DFT results

- InGaZnO$_{4}$ quenched into the amorphous state at 270 K ps⁻¹, O atom (bonded to 2 In and 2 Zn; 3.06 Å from the defect) at an O vacancy with one H 2.7 Å away (charge -1; as H on metal; the missing O was bonded to 1 In, 1 Ga and 1 Zn; the metals nearest to the vacant site are In at 1.3 Å, Ga at 1.6 Å, Zn at 2.7 Å, In at 3.1 Å and Ga at 3.4 Å): DFT-r2SCAN (remark: not checked against measurements; a learned potential made the glass; metals trap two of the electrons, and in HSE06 such forms are almost never as stable as charge +1; without the cell's charged background, about 0.2 eV higher per unit of positive charge; with the core hole its sign may differ) initial-state oxygen 1s core-electron binding energy minus its mean value in the film without defects 0.41 eV, O 1s binding energy shift in the initial-state approximation, relative to the same atom without the defect 0.35 eV
- amorphous mixed oxide of indium, gallium and zinc in the atomic proportions 1:3:2, O atom (bonded to 1 In, 1 Ga and 2 Zn; 2.51 Å from the defect) at an O vacancy (charge +2; the missing O was bonded to 2 Ga and 1 Zn; nearest metals Ga at 1.9 Å, Zn at 2.1 Å, Ga at 2.6 Å, Ga at 3.2 Å and Zn at 3.3 Å): DFT-r2SCAN (remark: not checked against measurements; a learned potential made the glass; without the cell's charged background, about 0.2 eV higher per unit of positive charge; with the core hole its sign may differ) initial-state oxygen 1s core-electron binding energy minus its mean value in the film without defects 0.36 eV, O 1s binding energy shift in the initial-state approximation, relative to the same atom without the defect 0.39 eV